two-atom system of uncharged Ne and Ga in free space, lowest electronic state found, head-on collision, by centre-of-mass energy / scalar-relativistic r2SCAN (remark: not checked against measurements) / minimum internuclear distance at a collision energy of 1 eV: 1.928 angstrom / minimum internuclear distance at a collision energy of 3 eV: 1.627 angstrom / minimum internuclear distance at a collision energy of 10 eV: 1.332 angstrom / minimum internuclear distance at a collision energy of 30 eV: 1.097 angstrom / minimum internuclear distance at a collision energy of 100 eV: 0.858 angstrom / minimum internuclear distance at a collision energy of 300 eV: 0.633 angstrom
the gas-phase dissociation GaMe2(SiCl3) → GaMe(SiCl3) + CH3 / B2GP-PLYP-D3(BJ)//ωB97X-D3(BJ) (remark: not checked against measurements) / energy required to break the bond at T = 0 K: 3.11 eV
gas-phase dissociative ionization e⁻ + GaMe2(CF3) → GaMe(CF3)⁺ + CH3 + 2 e⁻ / CCSD(T)//ωB97X-D3(BJ) (remark: not checked against measurements) / thermochemical threshold at 0 K: 10.37 eV
CH2C(OH)CHCO(ads) → CH2C(O)CHCO(ads) + H(ads) on the Ru(0001) surface / RPBE//rev-vdW-DF2 (remark: not checked against measurements) / ΔrE for separately adsorbed species: -0.53 eV